rev-vdW-DF2 with HSE06 band edges run on quartz (silicon(IV) oxide) in P3221, point defect Hf_Si, Δμ_i = 0 for all elements, relative to the elemental phases (remark: not converged with the cell's size; not checked against measurements) finished: formation energy (E_F = E_g/2) = -0.86 eV, energetically most favorable charge state, Fermi level halfway between VBM and CBM = 0.00 e
PBE0-D3(BJ)/SMD//B3LYP-D4 run on breaking of the Y-O bond by HCl(aq) in yttrium silicate modeled as the cluster Y(OH)2(H2O)-OSi(OH)3, reactants plus 3 explicit H2O, preformed etchant complex conc. 1 M, incoming group attaches to the metal first (remark: this method missed its lab check; includes the metal's uptake of water; the metal may hold too few waters; forms with a further bridge, which can be much lower, were left out) finished: G_rel of the reactant complex (RC) at 25 °C, with the infinitely separated reactants set to zero = -96.0 kJ mol⁻¹, ΔG_TS1 relative to the sum of the isolated reactants (Y–Cl bond making, T = 25 °C) = -79.7 kJ mol⁻¹, Gibbs energy with respect to the infinitely separated reactants of the intermediate with the bond intact and a new group other than water coordinated to the metal at 25 °C = -96.6 kJ mol⁻¹, ΔG of TS2 vs. separated reactants (Y–O cleavage, 25 °C) = -60.0 kJ mol⁻¹, ΔG of the product complex vs. separated reactants (25 °C) = -70.1 kJ mol⁻¹